First-principles data

GdIn11Ge6Te35Se (space group P1) by DFT-HSE06 -> calculated bandgap energy 1.18 eV
KSr2NClF (space group P3m1) by HSEsol -> calculated bandgap energy 2.57 eV
SbO(AsO4) (space group Pnma) by DFT-HSE06 -> calculated bandgap energy 3.38 eV
GdNaGe$_{38}$Se$_{8}$S$_{32}$ (space group P1, triclinic) by DFT-HSE06 -> calculated bandgap energy 2.19 eV
LaPbS (space group P4/nmm, tetragonal) by HSE06 with spin-orbit coupling -> calculated bandgap energy 0.00 eV
Cd$_{2}$PmF$_{7}$ (space group I4/m, tetragonal) by r²SCAN+rVV10 (remark: 4f levels left out) -> calculated bandgap energy 4.64 eV
ScYCaO$_{4}$ (space group Pnma, orthorhombic) by DFT-r2SCAN -> calculated bandgap energy 3.97 eV
AlLi$_{2}$F$_{5}$ (space group Cmcm, orthorhombic) by DFT-r2SCAN -> calculated bandgap energy 8.59 eV
LiMn$_{11}$Ge$_{11}$O$_{36}$C (space group P1, triclinic) by DFT-HSE06 -> calculated bandgap energy 2.05 eV
Li8TlBi2InO12 (space group P2) by G0W0 with spin-orbit coupling -> calculated bandgap energy 2.18 eV
Al$_{6}$Be$_{5}$Si$_{5}$As$_{16}$ (space group P$\bar{4}$, tetragonal) by DFT-HSE06 -> calculated bandgap energy 1.25 eV
Ba$_{4}$GeP$_{4}$ (space group P$\bar{4}$3n, cubic) by DFT-HSE06 -> calculated bandgap energy 1.67 eV
SnMgCaS$_{4}$ (space group P4$_{1}$22, tetragonal) by DFT-HSE06 -> calculated bandgap energy 2.65 eV
Al$_{3}$SbTe$_{3}$ (space group P6$_{3}$mc, hexagonal) by r²SCAN+rVV10 -> calculated bandgap energy 1.42 eV
Hf$_{3}$Sc$_{4}$S$_{12}$ (space group C2/m, monoclinic) by evGW0 -> calculated bandgap energy 2.68 eV
Zn3WO6 (space group Pa-3) by DFT-HSE06 -> calculated bandgap energy 4.19 eV